First-principles data

We ran r²SCAN+rVV10 with HSE06 band edges on the Ca4Al6O13(100) [I-43m]/SiC(100) [F-43m] interface and found that its valence-band offset (Ca4Al6O13 minus SiC) is -2.57 eV and its conduction-band offset (Ca4Al6O13 minus SiC) is 0.800 eV.

We ran r²SCAN+rVV10 with HSE06 band edges on the NaBr(100) [Fm-3m]/Sr2TiO4(001) [I4/mmm] interface and found that its valence-band offset (NaBr minus Sr2TiO4) is -1.07 eV and its conduction-band offset (NaBr minus Sr2TiO4) is 0.730 eV.

We ran r²SCAN+rVV10 with HSE06 band edges on the BaO(100) [Fm-3m]/PbTiO3(100) [Pm-3m] interface, coincidence cell 2 and found that its valence-band offset (BaO minus PbTiO3) is -0.124 eV and its conduction-band offset (BaO minus PbTiO3) is 0.395 eV.

When Au on Ga2O3 (β) is measured, the Schottky barrier for electrons is 1.71 eV (1.1e+17 carriers per cm³, n-type, e-beam evaporated contact, ideality factor 1.09, inhomogeneous barrier, I-V). When Fm-3m Au(110) on C2/m Ga2O3(100), fit 2 is calculated with r²SCAN+rVV10 with HSE06 band edges (remark: this method failed a lab check: a barrier's change between two metals on one substrate), the Schottky barrier to the conduction band is 0.669 eV and the Schottky barrier to the valence band is 3.50 eV.